First-principles data

orthorhombic Ta₃W (Cmcm) | r²SCAN | Ta 5d orbital occupancy per atom: 4.0 | Ta 5d-band center vs. EF (occupied states): -1.92 eV | W 5d orbital occupancy per atom: 5.0 | W 5d-band center vs. EF (occupied states): -1.98 eV